First-principles data

- Rb2TeSe2 [Cc], V_Te (q = 0), 30-atom host supercell: HSE06 hybrid DFT (remark: doubtful: a hybrid seldom loses a moment, so this one has probably kept a false state from its start) theoretical largest energy gap near the Fermi level 0.944 eV, total magnetization of the cell 0.000 Bohr magnetons, largest local spin magnetic moment μ_spin 0.227 Bohr magnetons
- InAuBa2O4 [P4/mmm], Al_In, 1/4 substitution: r2SCAN meta-GGA theoretical largest energy gap near the Fermi level 2.243 eV, theoretical energy gap between occupied and unoccupied states 2.243 eV
- In2Al2P3As [Fmm2]: HISS theoretical largest energy gap near the Fermi level 2.261 eV, theoretical energy gap between occupied and unoccupied states 2.261 eV
- PbRb2Te2 [Ibam], V_Rb (q = 0), 30-atom host supercell: HSE06 hybrid DFT theoretical largest energy gap near the Fermi level 1.669 eV, theoretical energy gap between occupied and unoccupied states 0.239 eV, total magnetization of the cell 1 Bohr magnetons, largest local spin magnetic moment μ_spin 0.147 Bohr magnetons